Computed values

r2SCAN predicts that grain-boundary Bi in fcc Cu, S11 (332)[1-10] symmetric tilt boundary (one solute per 1.20 nm² of boundary area) (remark: not checked against measurements) has a free-surface segregation energy from a substitutional site in bulk Cu (negative if bound) (solute left where the cleavage finds it) of -2.66 eV. r2SCAN predicts that interfacial Ir in the Cu(111)/N-TiN(111) coincidence interface (N-terminated TiN) (A = 0.66 nm² per solute, coincidence lattice of 4:3 surface meshes, azimuthal rotation 30°, TiN strained by -2.4% and -2.4%) (remark: not checked against measurements; an idealized interface, with no sites tried inside the TiN) has a free-surface segregation energy from a substitutional site in bulk Cu (negative if bound) (solute on the Cu fracture surface) of 0.16 eV.